First-principles data

MoOCl* → MoCl* + O* on Mo(321)
functional: rev-vdW-DF2
remark: this method puts whole depositions too far uphill
ΔE_rxn (species adsorbed separately): -0.17 eV

the reaction CH3C(O)C(CH)CH2* → CH2C(CH)C(CH2)O* + H* on Ru(10-11)
functional: rev-vdW-DF2
remark: not checked against measurements
ΔE_rxn (species adsorbed separately): -0.24 eV